* [MoO<sub>3</sub>(C<sub>2</sub>H<sub>5</sub>O<sub>2</sub>)]⁻ dissolved in water, tetrahedral, singlet, ligand bound by 1 alcohol O, protonated at alcohol O; ligand, in any protonation state: ethylene glycol: ωB97M-V/SMD//B3LYP-D4 with no outer waters intrinsic atomic orbital charge on Mo 1.86 e, intrinsic atomic orbital charge on the ethylene glycol ligand -0.43 e, mean intrinsic atomic orbital charge per oxo ligand -0.81 e, intrinsic atomic orbital charge on the most positive H 0.381 e
* [MoOF<sub>5</sub>(OH)]²⁻ dianion in the aqueous phase, pentagonal bipyramidal, singlet: ωB97M-V/SMD//B3LYP-D4 with no outer waters intrinsic atomic orbital charge on Mo 2.12 e, mean intrinsic atomic orbital charge per F ligand -0.62 e, intrinsic atomic orbital charge on the oxo ligand -0.55 e, intrinsic atomic orbital charge on the hydroxide ligand -0.47 e, intrinsic atomic orbital charge on the most positive H 0.383 e
* aqueous [MoO3(C2H4NO2)(OH)]²⁻, distorted trigonal bipyramidal, singlet, ligand bound by 1 amine N; ligand, in any protonation state: glycinate: ωB97M-V/SMD//B3LYP-D4 with no outer waters intrinsic atomic orbital charge on Mo 1.83 e, intrinsic atomic orbital charge on the glycinate ligand -0.79 e, mean intrinsic atomic orbital charge per oxo ligand -0.84 e, intrinsic atomic orbital charge on the hydroxide ligand -0.54 e, intrinsic atomic orbital charge on the most positive H 0.370 e
* aqueous [MoF2(OH)2(H2O)2]⁻, octahedral, quartet: ωB97M-V/SMD//B3LYP-D4 with no outer waters intrinsic atomic orbital charge on Mo 1.47 e, mean intrinsic atomic orbital charge per F ligand -0.73 e, mean intrinsic atomic orbital charge per water ligand 0.15 e, mean intrinsic atomic orbital charge per hydroxide ligand -0.65 e, intrinsic atomic orbital charge on the most positive H 0.435 e, spin population on Mo 2.78